Calculated properties

According to r2SCAN+U, rhombohedral CsLi2CeBr6 [R-3] has a site moments (Ce) of 1.01 μB. According to r2SCAN+rVV10, tetragonal EuYb2SbI3 [P4/mmm] has a site moments (Eu) of 6.88 μB and a site moments (Sb) of -0.03 μB. According to r2SCAN meta-GGA, monoclinic Fe2Ni [C2/m] has a site moments (Ni) of 0.90 μB. At the r2SCAN+U level, tetragonal Ca2NiF6 [P42/mnm] shows a site moments (Ni) of 1.77 μB. According to r2SCAN meta-GGA, rhombohedral Ti3Pd2Al2 [R-3m] has a site moments (Pd) of 0.08 μB. At the r2SCAN+rVV10 level, triclinic KOs2O8 [P-1] shows a site moments (Os) of 0.16 μB. According to r2SCAN+U, cubic Ra2NiTaO6 [Fm-3m] has a site moments (Ni) of 1.56 μB, a site moments (Ta) of 0.03 μB and a site moments (O) of -0.10 μB. According to r2SCAN meta-GGA, cubic Pb2EuAl3O8 [Pn-3m] has a site moments (Eu) of 5.99 μB. According to r2SCAN+rVV10, Cs2LaPuSe4 [P2/m] has a site moments (Pu) of 4.84 μB. According to r2SCAN meta-GGA, hexagonal CoNi7 [P-6m2] has a site moments (Co) of 2.07 μB. According to r2SCAN+U, triclinic Cu3Cr2O8 [P-1] has a site moments (Cr) of -0.66 μB. According to r2SCAN+U, Mn3O5F [P-1] has a site moments (F) of 0.03 μB. According to r2SCAN meta-GGA, Ce2Ru2Al [Cmce] has a site moments (Ce) of 0.17 μB and a site moments (Ru) of -0.03 μB. At the r2SCAN meta-GGA level, MgCr2SnSe6 [R3] shows a site moments (Sn) of 0.03 μB. At the r2SCAN+rVV10 level, monoclinic Tl3LaNp2Se6 [C2/m] shows a site moments (La) of 0.03 μB and a site moments (Np) of 3.71 μB. According to r2SCAN+rVV10, monoclinic K2U2HfTe6 [C2/m] has a site moments (U) of 2.70 μB and a site moments (Hf) of 0.13 μB.